Computed values

La2ThBe3Si3 in P63/mcm
functional: r²SCAN+rVV10
E$_{form}$: -0.64 eV atom⁻¹

CaZn$_{2}$ in P6/mmm
functional: GGA-PBEsol
E$_{form}$: -0.25 eV atom⁻¹
measured: CaZn2 (Imma): formation enthalpy -0.325 eV/atom (298 K)

LaPtSi in I4$_{1}$md
functional: r²SCAN
E$_{form}$: -1.25 eV atom⁻¹

HgCrF8 in Cmmm
functional: r²SCAN+rVV10
E$_{form}$: -1.94 eV atom⁻¹

Hf$_{2}$MoB$_{2}$ in P4/mbm
functional: GGA-PBEsol
E$_{form}$: -0.66 eV atom⁻¹

Cs$_{3}$Sb$_{2}$I$_{9}$ (cesium antimony iodide) in R3m
functional: r²SCAN+rVV10
E$_{form}$: -1.03 eV atom⁻¹

InNbO3 in R-3
functional: r²SCAN+rVV10
E$_{form}$: -2.31 eV atom⁻¹

CdCl$_{2}$ (cadmium(II) chloride) in Pnnm
functional: r²SCAN+rVV10
E$_{form}$: -1.41 eV atom⁻¹
measured: CdCl2 (R-3m): formation enthalpy -389 kJ/mol (298 K)

Rb2ZrO3 in Cmc21
functional: r²SCAN
E$_{form}$: -2.58 eV atom⁻¹

GeSb$_{2}$O$_{6}$ in P312, spin polarisation off
functional: r²SCAN+rVV10
E$_{form}$: -1.58 eV atom⁻¹

Zn3AlPS3 in R3m
functional: r²SCAN
E$_{form}$: -0.91 eV atom⁻¹

Rh3Ge in Pm-3m
functional: r²SCAN
E$_{form}$: -0.20 eV atom⁻¹